Computed values

- ZnRuGa (Cmcm): r2SCAN e-ph coupling constant 0.566, mean free path of electrons at 300 K 4.507 nm
- WRu$_{2}$Zn (Fm$\bar{3}$m): PBEsol e-ph coupling constant 0.149, mean free path of electrons at 300 K 16.54 nm
- W$_{3}$NbC$_{2}$N$_{2}$ (Pmm2), lattice fixed to that of Ta$_{3}$NbC$_{2}$N$_{2}$: r2SCAN e-ph coupling constant 0.527, mean free path of electrons at 300 K 5.662 nm
- ZrTiPt (Imma): r2SCAN e-ph coupling constant 0.509, mean free path of electrons at 300 K 2.765 nm
- Nb$_{2}$InB$_{2}$ (Cmmm): r2SCAN e-ph coupling constant 0.900, mean free path of electrons at 300 K 3.134 nm
- AgAl (Cmme): PBEsol e-ph coupling constant 0.348, mean free path of electrons at 300 K 12.93 nm
- Mg$_{2}$Sc$_{6}$NO (Fm$\bar{3}$m): r2SCAN (remark: doubtful) e-ph coupling constant 0.116, mean free path of electrons at 300 K 12.11 nm
- Ta2ZrC3 (Immm): r2SCAN e-ph coupling constant 0.710, mean free path of electrons at 300 K 4.930 nm